DFT results

crystal  symmetry  case  theory  remark  result
Al2InAs3  Pmn21  (100) slab, 4.1 Å thick layer  MS0  -  IP 5.7 eV
Y6As2PS3  P-1  neutral Y vacancy (next to 3 As and 3 S), 36-atom simulation cell, with respect to the elemental phases  r²SCAN-L  doubtful: it includes the strain energy of another functional's geometry  ΔE_f 2.4 eV
Ni6RhZr2  C2/m  (001) slab, 12.0 Å thick layer  PBEsol  -  theoretical energy gap 0.0 eV
Zr2Ni2Ge3  Cmcm  -  MACE-MPA-0 (machine-learned potential)  without LO-TO splitting  highest phonon wavenumber at q = 0 (without LO–TO splitting) 292 cm⁻¹
PdNiCo2Fe  P-1  -  SOGGA  -  electronic density of states near the Fermi level (within about 0.4 eV) 1.053 states/eV per atom; spin polarization near the Fermi level -56.69 %; largest on-site spin moment 2.605 Bohr magnetons
AlVNb6  Pm-3  Mo substituting for vanadium, site fraction 1/4  rVV10  doubtful: it includes the strain energy of another functional's geometry  substitutional energy -0.2 eV
AlSc2N3  -  (100)-cut slab, slab thickness ca. 11 Å, Miller indices {211} in the underlying cubic lattice, In substitution at the outermost Sc positions  LDA  -  electronic density of states near the Fermi level (within about 0.2 eV) 0.442 states/eV per atom
Hf3La2O9  I23  In substituting for Hf, site fraction 1/6  GW (G0W0 from r²SCAN)  doubtful  theoretical max. energy gap near E_F 2.043 eV
TaW4S8Se2  Cm  sheet, 1 layer  HSE06+D3(BJ)  doubtful: it includes the strain energy of another functional's geometry  ΔE_f -0.8 eV per atom
BiSn2Au  R-3m  (11-20) slab, 8.5 Å thick layer  rMS-RPBEl  doubtful  electronic density of states near the Fermi level (within about 0.2 eV) 0.521 states/eV per atom
PdTeI2  P21/m  atomically thin sheet, 2L  PBEsol+DMFT  -  largest screened d-shell local moment in the paramagnetic phase 0.018 Bohr magnetons; largest unscreened (instantaneous) d-shell local moment 0.713 Bohr magnetons
C15 Co2La  -  -  PBEsol  doubtful: two programs disagree under PBEsol  net spin moment 0.1 Bohr magnetons per atom